Calculated properties

Sc2GaSn3 (I41/amd) by HISS → calculated band gap 0.00 eV
Al2CoNi2Ti (Cmmm), (010) slab, 18.6 Å thick film by HISS → calculated band gap 0.00 eV
Al8CuRu3 (C2/m) by GGA-PBEsol → calculated band gap 0.00 eV
Bi3Se3Te (P21/m), (010) slab, 10.1 Å thick film by HSE → calculated band gap 0.00 eV